Simulation summary

1. SiCl₂I adsorbed on the Si-terminated C54 TiSi₂(111) surface: rev-vdW-DF2 shortest bond from adsorbate Si to surface Ti 2.57 Å, shortest bond from adsorbate Si to surface Si 2.81 Å, shortest bond from adsorbate I to surface Si 2.95 Å, longest Cl-Si bond length within the adsorbate 2.12 Å, Si-I bond length within the adsorbate 2.65 Å